Relaxed structures from a DFT study of Ni on Ga's site at the Ga core of the perfect 60° dislocation in GaAs (F-43m)

They can include metastable forms and reference structures, such as a clean host or a free molecule. Learned potentials proposed many of the starting structures, and made any amorphous part.

The defect in the dipole's cell (As288Ga287Ni, net moment 1 μB), relaxed in r2SCAN:
576
Lattice="18.9511 -19.7375 -0.8986 22.6495 19.7375 0.508 0 0 16.0337" pbc="T T T"
As 24.833 -0.398 -0.202
Ga 27.064 0.535 -0.227
As 23.028 -3.688 0.019
Ga 18.336 -2.879 0.002
Ga 25.338 -2.845 0.025
Ga 23.188 -6.158 0.145
As 16.1 -3.755 0.087
As 20.644 -16.861 0.204
Ga 23.025 -16.026 0.203
As 23.189 -13.558 0.234
As 25.608 -10.272 0.233
Ga 20.93 -9.446 0.221
As 20.88 -6.982 0.164
As 27.959 -6.914 0.213
Ga 16.264 -6.196 0.221
As 30.336 -3.425 0.2
Ga 16.114 -16.034 0.258
As 16.272 -13.58 0.317
Ga 25.554 -12.764 0.253
Ga 18.578 -12.739 0.26
As 18.625 -10.282 0.263
Ga 27.953 -9.435 0.276
Ga 30.299 -5.984 0.279
Ga 14.059 -9.486 0.378
As 14.007 -7.064 0.385
Ga 11.643 -3.026 0.413
As 11.136 -0.651 0.385
As 11.772 -10.298 0.501
Ga 32.871 -2.73 0.491
Ga 9.469 -6.38 0.614
As 7.159 -7.066 0.716
As 9.469 -3.997 0.74
As 40.423 -0.437 0.658
As 33.476 -0.305 0.711
Ga 35.893 0.446 0.68
As 36.448 2.869 0.822
Ga 5.169 -2.861 0.872
Ga 32.059 3.966 0.921
Ga 34.421 7.033 0.941
Ga 1.196 0.44 1.043
As 32.098 6.35 1.035
As 5.708 -0.444 1.069
Ga 8.135 0.328 1.066
As 8.824 2.742 1.139
As 29.772 3.111 1.079
Ga 29.806 10.26 1.148
Ga 27.587 7.012 1.178
As 27.527 9.45 1.241
Ga 11.36 3.451 1.271
As 11.316 6.003 1.256
Ga 13.652 6.924 1.335
As 13.657 9.447 1.282
Ga 25.333 13.581 1.336
As 18.407 6.153 1.42
As 25.314 6.189 1.378
Ga 20.713 6.982 1.417
As 20.67 9.443 1.383
Ga 16.002 10.273 1.355
Ga 22.975 10.28 1.354
As 23.027 12.736 1.38
As 16.062 12.761 1.357
Ga 18.423 13.557 1.398
As 25.503 16.035 1.415
As 16.26 2.835 1.474
As 23.217 2.858 1.537
Ga 18.564 3.687 1.508
Ga 25.451 3.746 1.471
As 18.619 16.021 1.455
Ga 20.994 16.863 1.462
As 14.447 -0.544 1.551
Ga 16.676 0.386 1.678
As 21.362 -0.439 1.767
As 28.265 -0.359 1.818
Ga 23.618 0.421 1.761
As 19.521 -3.715 2.028
Ga 21.797 -2.879 1.995
As 26.608 -3.65 2.075
Ga 14.931 -2.93 2.073
Ga 28.955 -2.767 2.141
Ga 30.234 0.949 2.066
As 17.194 -16.884 2.246
Ga 19.533 -16.023 2.215
Ga 22.039 -12.733 2.238
As 22.093 -10.266 2.228
Ga 24.423 -9.45 2.226
As 17.419 -7.013 2.225
As 24.39 -6.973 2.165
Ga 19.698 -6.17 2.16
Ga 26.716 -6.132 2.193
As 19.708 -13.564 2.256
Ga 15.171 -12.729 2.332
As 29.118 -10.316 2.299
Ga 17.479 -9.46 2.271
As 31.475 -6.883 2.314
As 15.193 -10.296 2.366
Ga 12.867 -6.269 2.408
As 12.749 -3.855 2.397
Ga 10.631 -9.528 2.531
Ga 33.853 -6.118 2.455
As 34.011 -3.633 2.5
As 10.61 -7.129 2.591
Ga 36.448 -2.862 2.564
Ga 6.073 -6.218 2.745
As 36.958 -0.43 2.673
Ga 39.344 0.42 2.668
As 6.158 -3.784 2.848
Ga 8.46 -3.101 2.787
Ga 32.545 0.732 2.757
Ga 35.416 3.797 2.825
As 33.107 3.101 2.92
As 35.524 6.214 2.926
As 2.27 -0.418 3.04
As 9.048 -0.733 3.092
Ga 4.649 0.434 3.071
As 5.206 2.862 3.103
Ga 7.655 3.619 3.137
Ga 30.979 7.103 3.075
As 30.958 9.507 3.134
Ga 28.747 3.884 3.171
As 7.76 6.112 3.163
As 28.705 6.295 3.212
Ga 10.14 6.891 3.239
As 12.672 2.705 3.315
Ga 12.487 10.322 3.265
Ga 26.4 10.282 3.262
As 26.428 12.724 3.318
Ga 13.147 0.234 3.434
Ga 14.993 3.637 3.434
As 14.88 6.123 3.364
As 21.882 6.161 3.429
Ga 17.208 6.967 3.409
Ga 24.16 7.01 3.377
As 17.18 9.444 3.369
As 24.111 9.457 3.353
Ga 19.509 10.263 3.386
As 19.571 12.729 3.399
Ga 21.9 13.563 3.393
Ga 24.432 16.886 3.434
As 19.771 2.858 3.542
As 26.583 2.914 3.488
Ga 22.044 3.708 3.524
As 22.096 16.021 3.455
As 17.899 -0.445 3.73
Ga 20.159 0.411 3.731
As 24.816 -0.436 3.807
Ga 27.034 0.499 3.766
As 23.015 -3.71 4.029
Ga 18.337 -2.88 4.011
Ga 25.32 -2.871 4.036
As 16.1 -3.754 4.095
As 20.644 -16.863 4.209
Ga 23.025 -16.027 4.21
As 23.189 -13.559 4.242
As 25.606 -10.274 4.241
Ga 20.925 -9.453 4.229
As 20.872 -6.993 4.172
As 27.957 -6.918 4.221
Ga 16.266 -6.195 4.23
Ga 23.179 -6.172 4.154
As 30.336 -3.435 4.212
Ga 16.102 -16.035 4.253
As 16.267 -13.582 4.322
Ga 25.553 -12.766 4.261
Ga 18.574 -12.742 4.266
As 18.62 -10.286 4.27
Ga 27.952 -9.438 4.284
Ga 30.299 -5.991 4.289
Ga 14.066 -9.481 4.388
As 14.011 -7.059 4.394
Ga 11.644 -3.021 4.422
As 11.136 -0.647 4.394
As 11.782 -10.29 4.511
Ga 32.873 -2.735 4.498
Ga 9.473 -6.374 4.623
As 7.161 -7.055 4.727
As 9.47 -3.991 4.75
As 40.423 -0.437 4.662
As 33.484 -0.31 4.723
Ga 35.899 0.446 4.686
As 36.43 2.873 4.81
Ga 5.17 -2.862 4.878
Ga 1.196 0.438 5.049
Ga 32.125 3.97 4.989
Ga 34.437 7.042 4.957
As 5.709 -0.444 5.077
Ga 8.136 0.328 5.074
As 8.825 2.742 5.148
As 32.124 6.357 5.054
As 29.897 3.098 5.152
Ga 27.561 7.068 5.238
Ga 29.812 10.275 5.162
Ga 11.362 3.452 5.28
As 11.316 6.004 5.265
Ga 13.653 6.924 5.344
As 13.657 9.447 5.291
As 27.521 9.489 5.259
Ga 25.334 13.58 5.339
As 18.406 6.153 5.43
As 25.31 6.19 5.379
Ga 20.712 6.983 5.427
As 20.67 9.444 5.392
Ga 16.002 10.272 5.364
Ga 22.974 10.282 5.365
As 23.027 12.738 5.389
As 16.063 12.761 5.364
Ga 18.424 13.557 5.406
As 25.504 16.034 5.421
As 16.258 2.835 5.485
As 23.206 2.859 5.548
Ga 18.56 3.688 5.521
Ga 25.437 3.746 5.476
As 18.62 16.021 5.461
Ga 20.995 16.863 5.469
As 14.446 -0.542 5.56
Ga 16.676 0.386 5.687
As 21.363 -0.441 5.776
As 28.268 -0.357 5.819
Ga 23.618 0.42 5.769
As 19.519 -3.717 6.038
Ga 21.795 -2.882 6.004
As 26.604 -3.656 6.083
Ga 14.933 -2.929 6.082
Ga 28.948 -2.769 6.146
Ga 30.265 0.902 6.099
As 17.191 -16.882 6.243
Ga 19.531 -16.024 6.217
Ga 22.037 -12.735 6.245
As 22.091 -10.269 6.236
Ga 24.422 -9.453 6.235
As 17.42 -7.014 6.234
As 24.388 -6.977 6.174
Ga 19.698 -6.171 6.169
Ga 26.715 -6.136 6.202
As 19.706 -13.565 6.263
Ga 15.18 -12.729 6.344
As 29.117 -10.317 6.308
Ga 17.482 -9.46 6.28
As 31.475 -6.885 6.324
As 15.198 -10.295 6.376
Ga 12.87 -6.265 6.416
As 12.75 -3.852 6.406
Ga 10.638 -9.522 6.539
Ga 33.853 -6.12 6.463
As 34.013 -3.635 6.508
As 10.613 -7.124 6.6
Ga 36.45 -2.862 6.571
As 36.965 -0.43 6.677
Ga 39.348 0.421 6.674
Ga 6.074 -6.21 6.755
Ga 8.461 -3.097 6.797
Ga 32.574 0.727 6.785
Ga 35.463 3.791 6.849
As 6.158 -3.779 6.858
As 35.539 6.212 6.937
As 2.269 -0.42 7.048
As 33.175 3.083 6.953
As 9.049 -0.729 7.102
Ga 4.648 0.433 7.079
As 5.203 2.861 7.112
Ga 7.653 3.619 7.146
Ga 30.994 7.114 7.085
As 30.964 9.515 7.144
Ga 28.759 3.904 7.167
As 7.759 6.112 7.172
As 28.716 6.31 7.227
Ga 10.139 6.891 7.248
As 12.675 2.707 7.326
Ga 12.487 10.321 7.275
Ga 26.393 10.306 7.279
As 26.425 12.74 7.331
Ga 13.148 0.236 7.443
Ga 14.997 3.638 7.447
As 14.881 6.124 7.374
As 21.884 6.161 7.438
Ga 17.209 6.967 7.42
Ga 24.162 7.01 7.385
As 17.18 9.445 7.378
As 24.112 9.458 7.362
Ga 19.51 10.264 7.397
As 19.572 12.73 7.408
Ga 21.901 13.565 7.403
Ga 24.433 16.883 7.443
As 26.601 2.916 7.476
Ga 22.044 3.706 7.536
As 22.096 16.023 7.465
As 19.772 2.858 7.554
As 17.9 -0.445 7.739
Ga 20.16 0.41 7.74
As 24.826 -0.431 7.814
Ga 27.047 0.499 7.776
As 23.017 -3.707 8.037
Ga 18.337 -2.88 8.02
Ga 25.322 -2.868 8.044
As 16.101 -3.753 8.104
As 20.638 -16.861 8.217
Ga 23.021 -16.027 8.218
As 23.187 -13.559 8.25
Ga 20.927 -9.452 8.238
As 20.874 -6.991 8.181
As 27.957 -6.918 8.23
Ga 16.268 -6.194 8.238
Ga 23.181 -6.171 8.163
As 30.336 -3.431 8.218
Ga 16.131 -16.035 8.267
As 16.276 -13.581 8.333
Ga 25.552 -12.766 8.27
Ga 18.58 -12.74 8.276
As 18.623 -10.285 8.28
As 25.606 -10.274 8.25
Ga 27.952 -9.438 8.293
Ga 30.299 -5.988 8.298
Ga 14.069 -9.48 8.396
As 14.012 -7.058 8.402
Ga 11.645 -3.019 8.431
As 11.137 -0.644 8.403
As 11.786 -10.289 8.519
Ga 32.878 -2.74 8.507
Ga 9.475 -6.37 8.632
As 7.162 -7.05 8.735
As 40.421 -0.434 8.672
As 33.509 -0.322 8.74
Ga 35.917 0.44 8.699
As 9.472 -3.988 8.758
As 36.474 2.864 8.826
Ga 5.169 -2.86 8.889
Ga 32.147 3.968 8.988
Ga 34.445 7.043 8.964
As 5.707 -0.443 9.087
Ga 8.135 0.328 9.084
Ga 1.194 0.439 9.058
As 29.918 3.102 9.135
As 32.134 6.356 9.061
As 8.823 2.742 9.157
Ga 27.563 7.083 9.247
Ga 29.815 10.28 9.172
Ga 11.36 3.451 9.289
As 11.315 6.004 9.274
As 13.657 9.447 9.301
As 27.522 9.5 9.267
As 18.411 6.153 9.44
As 25.318 6.191 9.385
Ga 13.652 6.925 9.354
Ga 20.717 6.982 9.438
As 20.671 9.444 9.403
Ga 16.002 10.274 9.373
Ga 22.975 10.282 9.375
As 23.027 12.738 9.398
As 16.062 12.763 9.374
Ga 18.423 13.559 9.415
Ga 25.333 13.581 9.356
As 25.503 16.035 9.434
As 16.268 2.837 9.499
Ga 18.575 3.689 9.538
Ga 25.462 3.748 9.479
As 18.619 16.024 9.471
Ga 20.994 16.865 9.478
As 14.449 -0.541 9.569
As 23.227 2.862 9.557
Ga 16.679 0.387 9.696
As 21.368 -0.438 9.783
As 28.277 -0.344 9.834
Ga 23.626 0.422 9.776
As 19.522 -3.714 10.046
Ga 21.798 -2.879 10.012
As 26.608 -3.65 10.091
Ga 14.934 -2.927 10.09
Ga 30.273 0.921 10.125
Ga 19.535 -16.023 10.232
As 22.093 -10.267 10.245
Ga 24.423 -9.45 10.244
As 17.421 -7.012 10.243
As 24.39 -6.973 10.183
Ga 19.7 -6.169 10.178
Ga 26.717 -6.13 10.21
Ga 28.953 -2.758 10.153
As 17.198 -16.882 10.265
As 19.709 -13.564 10.274
Ga 22.039 -12.733 10.256
As 29.117 -10.315 10.317
Ga 17.484 -9.458 10.289
As 31.474 -6.881 10.333
Ga 15.184 -12.727 10.352
As 15.2 -10.294 10.385
Ga 12.871 -6.264 10.424
As 12.751 -3.851 10.414
Ga 10.639 -9.521 10.545
Ga 33.853 -6.119 10.474
As 34.014 -3.634 10.521
As 10.615 -7.123 10.608
Ga 36.45 -2.86 10.582
As 36.967 -0.43 10.698
Ga 39.349 0.421 10.688
Ga 6.073 -6.213 10.765
Ga 8.46 -3.099 10.806
Ga 32.585 0.724 10.788
As 6.158 -3.781 10.868
As 33.21 3.073 10.938
Ga 35.491 3.79 10.85
As 35.544 6.212 10.945
As 9.048 -0.731 11.111
As 2.267 -0.417 11.058
Ga 4.647 0.434 11.089
As 5.202 2.862 11.12
Ga 28.792 3.918 11.146
Ga 30.998 7.114 11.089
Ga 7.652 3.619 11.154
As 7.759 6.113 11.181
As 28.717 6.321 11.229
As 30.966 9.516 11.152
As 12.672 2.705 11.333
Ga 10.138 6.892 11.256
Ga 12.486 10.323 11.283
Ga 26.4 10.291 11.299
As 26.428 12.73 11.344
As 14.88 6.123 11.382
As 21.893 6.16 11.449
Ga 17.208 6.967 11.428
Ga 24.171 7.008 11.394
As 17.18 9.445 11.386
As 24.115 9.456 11.372
Ga 19.509 10.264 11.405
As 19.57 12.731 11.417
Ga 21.9 13.565 11.412
Ga 13.147 0.233 11.451
As 26.635 2.925 11.488
Ga 14.993 3.636 11.453
As 22.095 16.023 11.473
Ga 24.431 16.886 11.453
As 19.805 2.863 11.573
Ga 22.092 3.708 11.563
As 17.905 -0.441 11.747
Ga 20.168 0.414 11.748
As 24.829 -0.424 11.822
Ga 27.051 0.507 11.79
As 23.021 -3.702 12.045
Ga 18.34 -2.876 12.028
As 16.102 -3.752 12.112
Ga 25.326 -2.859 12.051
As 20.643 -16.861 12.23
Ga 23.024 -16.026 12.229
Ga 20.928 -9.45 12.247
As 20.876 -6.988 12.19
As 27.959 -6.912 12.239
Ga 16.269 -6.192 12.247
Ga 23.183 -6.166 12.171
As 30.338 -3.422 12.227
Ga 16.121 -16.036 12.285
As 16.274 -13.581 12.344
As 23.189 -13.558 12.26
Ga 25.553 -12.764 12.279
Ga 18.579 -12.74 12.286
As 18.624 -10.284 12.289
As 25.607 -10.271 12.259
Ga 27.953 -9.434 12.302
Ga 30.299 -5.981 12.307
Ga 14.069 -9.48 12.404
As 14.012 -7.058 12.411
Ga 11.644 -3.022 12.439
As 11.136 -0.647 12.412
As 11.783 -10.289 12.527
Ga 32.877 -2.73 12.517
Ga 9.473 -6.374 12.64
As 7.162 -7.055 12.745
As 40.423 -0.436 12.684
Ga 35.903 0.443 12.713
As 9.47 -3.992 12.767
As 33.495 -0.311 12.761
As 36.459 2.867 12.849
Ga 5.168 -2.861 12.897
Ga 32.187 3.959 12.955
Ga 34.444 7.045 12.969
As 5.707 -0.443 13.095
Ga 8.134 0.327 13.092
Ga 1.196 0.44 13.069
As 32.132 6.349 13.066
As 8.822 2.742 13.164
As 29.918 3.237 13.163
Ga 29.813 10.276 13.179
Ga 11.359 3.451 13.296
As 11.315 6.003 13.281
Ga 27.599 7.045 13.292
As 13.657 9.447 13.308
As 27.532 9.474 13.286
As 18.409 6.152 13.446
As 25.33 6.199 13.396
Ga 13.652 6.925 13.361
Ga 20.715 6.982 13.444
As 20.67 9.443 13.409
Ga 16.002 10.273 13.381
Ga 22.975 10.279 13.384
As 23.027 12.736 13.406
As 16.062 12.762 13.383
Ga 18.423 13.558 13.424
Ga 25.332 13.582 13.363
As 25.502 16.035 13.441
As 16.261 2.833 13.5
Ga 18.566 3.686 13.536
Ga 25.574 3.77 13.531
As 18.619 16.023 13.481
Ga 20.994 16.864 13.488
As 14.446 -0.547 13.577
As 23.305 2.876 13.593
Ga 16.676 0.384 13.703
As 21.375 -0.427 13.792
As 28.279 -0.311 13.849
Ga 23.635 0.431 13.785
Ga 21.803 -2.87 14.018
As 19.526 -3.709 14.054
As 26.618 -3.633 14.098
Ga 14.93 -2.935 14.099
Ga 30.219 1.054 14.106
Ga 19.535 -16.022 14.242
As 24.395 -6.966 14.191
Ga 19.702 -6.165 14.185
Ga 26.722 -6.119 14.219
Ga 28.961 -2.729 14.16
As 17.197 -16.883 14.277
As 19.709 -13.563 14.283
Ga 22.04 -12.731 14.264
As 22.095 -10.264 14.254
As 29.118 -10.315 14.325
Ga 17.484 -9.456 14.297
Ga 24.426 -9.445 14.253
As 17.423 -7.01 14.251
As 31.475 -6.882 14.34
Ga 15.18 -12.726 14.361
As 15.198 -10.293 14.394
Ga 12.861 -6.278 14.433
As 12.746 -3.862 14.422
Ga 33.853 -6.118 14.482
As 34.011 -3.633 14.529
Ga 10.617 -9.549 14.553
As 10.602 -7.145 14.616
Ga 36.447 -2.861 14.591
As 36.964 -0.43 14.706
Ga 39.348 0.421 14.697
Ga 6.073 -6.214 14.774
Ga 8.459 -3.1 14.814
Ga 32.523 0.744 14.785
As 6.157 -3.782 14.876
Ga 35.46 3.797 14.871
As 33.166 3.089 14.965
As 35.535 6.216 14.955
As 9.047 -0.733 15.118
As 2.269 -0.418 15.067
Ga 4.648 0.434 15.098
As 5.204 2.862 15.129
Ni 28.855 3.769 15.128
Ga 30.93 7.05 15.08
Ga 7.654 3.619 15.163
As 7.76 6.113 15.189
As 28.694 6.083 15.229
As 30.94 9.469 15.155
As 12.671 2.704 15.34
Ga 10.139 6.892 15.264
Ga 12.487 10.323 15.291
Ga 26.4 10.293 15.301
As 26.426 12.731 15.349
As 14.88 6.123 15.389
Ga 17.208 6.966 15.434
Ga 24.169 7.002 15.405
As 17.179 9.444 15.394
As 24.115 9.453 15.379
Ga 19.509 10.263 15.412
As 19.571 12.729 15.425
Ga 21.9 13.564 15.419
Ga 13.146 0.232 15.459
Ga 14.993 3.636 15.459
Ga 22.061 3.705 15.546
As 21.887 6.16 15.453
As 22.095 16.022 15.482
Ga 24.432 16.885 15.461
As 19.783 2.859 15.564
As 26.769 2.993 15.593
As 17.901 -0.445 15.755
Ga 20.162 0.412 15.754
